an α-In2Se3-type monolayer of In2S2Se (S-In-Se-In-S from the bottom), relaxed from a polar start, fourfold metal below and sixfold above
functional: HSE06 on r²SCAN+rVV10 geometries
remark: not checked against measurements; another form is lower than the polar one
perpendicular 2D polarization P⊥ (positive from bottom to top): -13.40 pC/m
voltage of the top-side vacuum with respect to the bottom-side vacuum: -1.513 V